Computed values

Crystal & Space group & System & Method & Remark & Result \\
\hline
HfO2 (hafnium oxide) & - & Hf recoil, monoclinic baddeleyite, a < b < c, β = 99°, bonded to 7 O, 192-atom supercell at 0 K, recoil along [-0.6 -0.44 1], 25° from pointing at a bonded neighbour, impact parameter 0.9 Å to the O atom 2.0 Å ahead, single trajectory at 17.2 eV recoil energy & r2SCAN molecular dynamics & may be off, as a trajectory didn't conserve energy well & potential energy increase ΔU with respect to the ideal lattice after 94.81 fs 11.69 eV; potential energy increase ΔU with respect to the ideal lattice after 139.81 fs 10.75 eV; potential energy increase ΔU with respect to the ideal lattice after 207.31 fs 8.24 eV; potential energy increase ΔU with respect to the ideal lattice after 308.55 fs 9.35 eV; potential energy increase ΔU with respect to the ideal lattice after 462.3 fs 7.92 eV \\
TaC (tantalum carbide) & Fm-3m & self-supporting film (orientation (111), thickness 1.16 nm), 9-atomic-layer slab, Ta termination on both surfaces, 300 K, current ∥ [1-21] & PBEsol + non-self-consistent spin-orbit coupling on rescaled r2SCAN geometries & not checked against measurements & width-normalised Sharvin conductance G_Sh/W 5.82 G₀/nm; ballistic electrical conductance divided by cross-section area 0.391 ×10¹⁵ S/m²; Sharvin conductance per unit area relative to the bulk value 0.351; fraction of bulk conductivity at the same constant scattering time 0.143 \\
Ta(110) surface, no adsorbates or surface termination groups & - & reaction SiH2Cl2 → SiH2Cl* + Cl* (dissociative adsorption), 1.23 nm² surface cell & r2SCAN+rVV10 & other bonds change too & zero-point vibrational energy (ZPVE) correction to the reaction energy of the product relative to the separated reactants -0.05 eV \\
cubic BN & - & V_N center, net magnetization 0 μB (q = +3), 1 μB (q = +2) & hybrid DFT (HSE06) & such barriers missed their lab check, and real ones can be far lower & classical barrier for hole capture at charge state +2 (configuration-coordinate diagram) 0.05 eV; Marcus barrier for valence-band hole capture by the +2 charge state 0.05 eV \\
bare (110)-oriented copper surface & - & C atom (in CO; bonded to O, and to Cu of the surface) of the adsorbed product of the step CoCp(CO)2 → Co(C5H5)(CO)* + CO*, 0.93 nm⁻² coverage & r2SCAN on r2SCAN+rVV10 geometries & the product may have lower forms & ground-state partial charge on C from Bader analysis 0.96 e; Bader charge of C with the core hole (hole charge included) 0.26 e; Bader electrons gained by the adsorbate upon core-hole creation (overestimates the charge transfer) 1.14 \\
solid Ga2(C7H10F6NO2)2(Me)4 (C7H10F6NO2 has SMILES COCCNCC([O-])(C(F)(F)F)C(F)(F)F) & - & hypothetical molecular crystal isostructural with its indium counterpart, space group P21/c, 2 formula units per primitive cell & r2SCAN+rVV10//rev-vdW-DF2 & the same calculation in rev-vdW-DF2 missed its lab check on differences between like compounds; melting and decomposition are ignored; the molecule's bonds changed as the crystal relaxed, so its structure may be wrong; the molecule's bonding changes as it leaves the crystal & log10 of the 25 °C saturation vapor pressure in Pa -3.1; log10 of the 75 °C saturation vapor pressure in Pa -0.2; log10 of the 125 °C saturation vapor pressure in Pa 2.0; sublimation point at 1 Torr 401 K \\
α-cristobalite SiO2(101) with 4.9 single silanols per nm² & - & reaction O-Ta(NMe2)4* → O-TaH(NMe2)3* + MeN=CH2 (β-hydride elimination; following O-H* + Ta(NMe2)5 → O-Ta(NMe2)4* + HNMe2; the grafted Ta is bonded to one O of the surface), 1.63 nm² cell & RPBE//r2SCAN+rVV10 & not checked against measurements & energy of the separated products relative to the initial state 1.19 eV; ΔE_rxn to the separated products at the best site found 0.91 eV; energy of reaction to the adsorbed products, without desorption 1.70 eV; energy of desorption of the volatile reaction product -0.51 eV \\
4H-SiC & P63mc & Ir on Si's site, 4H polytype, charge -2, spin 3/2, on the hexagonal site of Si, about C3v symmetry, nucleus: C with 4 Si at 1.87 to 1.90 Å, 4.8 Å from the atom with the most spin, mean of 3 alike & hybrid DFT (HSE06) & - & smallest-magnitude principal component of the carbon-13 HFC tensor 3.55 MHz; A(¹³C) principal value (second largest in magnitude) 3.55 MHz; largest-magnitude principal component of the carbon-13 HFC tensor 4.66 MHz; core-polarization contribution to the ¹³C isotropic hyperfine coupling constant -0.16 MHz \\
baddeleyite (ZrO2) & - & Pb_Zr center, defect charge +1, electron spin 1/2, point symmetry ~C1 & hybrid DFT (HSE06) & - & total spin population on the O atoms 1.04 electrons; total spin population on the Pb atoms 0.00 electrons; total spin population on the Zr atoms -0.04 electrons \\
HfZrO4 (hafnium zirconium oxide) & Pc & La_Zr-La_Hf pair, polar orthorhombic phase, Hf and Zr in alternate (001) planes, charge -1, spin 1/2, about C1 symmetry, nucleus: Hf with 7 O at 1.99 to 2.23 Å, 2.21 Å from the atom with the most spin & hybrid DFT (HSE06) & this charge is never the stable one; the defect's images may have set the spin's place; the isotropic part lacks core polarization & ¹⁷⁷Hf principal hyperfine coupling constant (smallest in magnitude) -22.5 MHz; hafnium-177 hyperfine interaction tensor eigenvalue with the middle absolute value -23.6 MHz; principal component of A(¹⁷⁷Hf) with the largest absolute value -25.4 MHz \\
Ir & Fm-3m & solute element Mo at the (111)-oriented free surface, unreconstructed vicinal (332) surface, close-packed B-type steps (triangular microfacet), terrace width 12.5 Å, one Mo atom per 8.1 Å of step length & r2SCAN+rVV10 on rescaled PBEsol geometries & this method missed its lab check & step binding energy (most stable step site vs. most stable terrace site, positive if the step is favored) 0.35 eV; change in step line energy upon Mo segregation from the terrace to the step edge -42 meV/Å; log₁₀(θ_step/θ_terrace) for the most favorable step and terrace sites in the dilute Boltzmann limit at 25 °C 5.8; log₁₀(θ_step/θ_terrace) for the most favorable step and terrace sites in the dilute Boltzmann limit at 200 °C 3.7; log₁₀(θ_step/θ_terrace) for the most favorable step and terrace sites in the dilute Boltzmann limit at 400 °C 2.6 \\
a-In–Ga–Zn–O with cation ratio In:Ga:Zn = 1:2:1 & - & O atom (bonded to 3 Ga and 1 Zn; 3.04 Å from the defect) at interstitial H (charge +1; as a hydroxyl; nearest metals Ga at 2.4 Å, Ga at 2.4 Å, Zn at 2.6 Å, Zn at 2.7 Å and In at 2.8 Å) & DFT (r2SCAN) & such values missed their lab check; a learned potential made the glass & ¹⁷O quadrupole coupling constant (C_Q) 3.54 MHz; asymmetry parameter η of the electric field gradient tensor 0.27 \\
Ru(dmpd) adsorbed on Ru(10-15) precovered with 13.3 O per nm² & - & 1.35 nm² cell, dmpd: 2,4-dimethylpentadienyl & optB88-vdW//rev-vdW-DF2 & the same calculation in rev-vdW-DF2 missed its lab check on clean surfaces; the search may have missed a lower arrangement of the layer & formation energy w.r.t. Ru(s) + CH4(g) + H2(g) 5.53 eV \\
otherwise clean germanium (001)-(2×1) surface & - & reaction SiHCl2* → SiCl2* + H* (decomposition of an adsorbed fragment; the group's H moves to a surface Ge atom that is bonded to its site, and its Si atom bonds to a surface Ge atom that is bonded to its site) at neighbouring atoms of two dimers in one row (Ge-SiHCl2 and Ge-H), 2.56 nm² surface cell & r2SCAN+rVV10 & the reference surface relaxed to a lower form & ZPE correction to E_a -0.07 eV; ZPE correction to the reaction energy -0.03 eV \\
Y- and Mo-codoped o-ZrO2 (Pca2₁), Y at 6.25% and Mo at 3.12% of the cation sublattice & - & zero external stress, random alloy modelled by one Zr29Y2MoO64 SQS & r2SCAN+rVV10 & - & V per cation 34.15 Å^3; average polar distortion amplitude per anion, measured from the fluorite positions 0.282 angstrom \\
a-In–Ga–Zn–O with cation ratio In:Ga:Zn = 3:1:2 & - & Zn atom (bonded to 4 O; 2.99 Å from the defect) at interstitial H (charge -1; as a hydroxyl; nearest metals Zn at 2.6 Å, In at 2.8 Å, Ga at 2.8 Å, In at 2.8 Å and Zn at 2.9 Å) & HSE06 on r2SCAN geometries & such values missed their lab check; a learned potential made the glass; it may ionize in a larger cell; metals trap two of the electrons, and in HSE06 such forms are almost never as stable as charge +1 & ⁶⁷Zn quadrupolar coupling constant C_Q 34.5 MHz \\
interstitial H defect in the near-interface region of an amorphous Al2O3/bixbyite In2O3(001) stack & - & 1.2 Å from interface 1 in a-Al2O3, bonded to 1 O for q = +1 and to 2 In for q = -1 & hybrid DFT (HSE06) & one site in one model; one charge is only metastable; this method missed its lab check; includes rebonding & vertical level above valence band of bixbyite In2O3 (charge 0 to +1) 0.59 eV; structural relaxation energy after vertical charging, q = 0 to q = +1 5.24 eV; ΔQ = (Σ m_i ΔR_i²)^½ between charge states +1 and 0 3.8 amu^½ Å \\
Ag at the CSL interface of Mo(110) with two graphene layers & - & energetically most stable site, solute density 1 per 1.12 nm², commensurate at 16:22 surface cells, rotated through 6.2°, graphene lattice strained by -0.1% and -2.6% & r2SCAN+rVV10 & an idealized interface, with no sites tried inside the graphene & nearest Mo neighbour distance from the Ag solute 2.76 angstrom; nearest C neighbour distance from the Ag solute 3.07 angstrom; Bader charge on the Ag solute atom -0.44 e; Hirshfeld-projected local moment on the Ag impurity atom 0.00 Bohr magnetons; V_Voronoi of the Ag solute 17.6 Å^3 \\
amorphous Ga-Zn oxide (Ga:Zn = 1:5) & - & O atom (bonded to 1 Ga and 3 Zn at 1.85 to 2.11 Å), defect-free, quenched sample 3 & LAK on r2SCAN geometries & such values missed their lab check; a learned potential made the glass & ¹⁷O quadrupole coupling constant (C_Q) -2.88 MHz \\
a-In–Ga–Zn–O with cation ratio In:Ga:Zn = 1:4:1 & - & O atom (bonded to 2 In, 1 Ga and 1 Zn; to 2 In and 1 Ga without the defect; 3.30 Å from the defect) at an O vacancy holding two H (charge +2; as one H on metal and a hydroxyl; the missing O was bonded to 2 Ga and 1 Zn; nearest metals Ga at 1.9 Å, Ga at 2.2 Å, Zn at 2.6 Å, Ga at 3.0 Å and Ga at 3.6 Å) & DFT (r2SCAN) & not checked against measurements; a learned potential made the glass; without the cell's charged background, about 0.2 eV higher per unit of positive charge; with the core hole its sign may differ & initial-state O 1s core-level binding energy shift relative to the O average in the defect-free film 0.24 eV; initial-state chemical shift of the O 1s XPS binding energy from the same atom's defect-free value 0.36 eV \\
protonolysis reaction NiClI(g) + HI(g) → NiI2(g) + HCl(g) & - & - & ωB97X-D3(BJ) & - & Ni–Cl bond distance (reacting bond, first reactant) 2.07 angstrom; BO_Mayer(Ni–Cl) of the reacting bond in reactant 1 1.13; Ni partial charge in the first reactant (Hirshfeld scheme) 0.34 e; H–I bond length (reacting bond, second reactant) 1.61 angstrom; second-reactant Mayer bond order for the H–I bond that undergoes reaction 0.99 \\
wurtzite ZnO with Na on 4.17% of the cation sites and compensating vacancies on 2.08% of the O sites & - & stress-free, one quasi-random Zn46Na2O47 cell, uniform polarization reversal through the layered hexagonal structure & DFT-PBEsol & not checked against measurements & energy barrier for polarization reversal 98.3 meV per formula unit; ΔE between final and initial polarization states, E_final − E_initial, with dopants kept on their original sites 0.8 meV per formula unit; ferroelectric polarization P_s along c, half of the total reversal 2P_s 81.4 μC/cm2 \\
TiSi (titanium silicide) & Pnma & Ir diffusing by the vacancy mechanism, substituting for Ti, with an Ti vacancy partner, cell setting b < c < a & DFT (r2SCAN) & this method missed its lab check & activation energy of diffusion at a fixed vacancy concentration 2.73 eV \\
rutile SnO2 & P4_2/mnm & Ta_Sn-Ga_Sn pair, charge +1, spin 1/2, about Cs symmetry, nucleus: O with 1 Ga at 2.16 Å and 2 Sn at 2.19 to 2.21 Å, with the most spin & DD-PBE0 on HSE06 geometries & - & ¹⁷O Fermi contact term -52.4 MHz; anisotropic ¹⁷O hyperfine coupling constant b (A∥ = a + 2b) -132 MHz; ¹⁷O quadrupolar coupling constant C_Q -13.3 MHz; Voronoi spin population of the atom 0.901 electrons \\